Computed values

| crystal | space group | case | functional | surface energy per unit area [J m⁻²] |
|---|---|---|---|---|
| GaTi6N3(10-1) | P2_1/m | - | r²SCAN | 2.00 |
| Hf3P(101) | P4_2/n | - | r²SCAN | 2.12 |
| Y2Co3Si | R-3m | (01-15) surface | r²SCAN | 1.35 |
| Mo2AlGe3(010) | P1 | - | r²SCAN | 1.85 |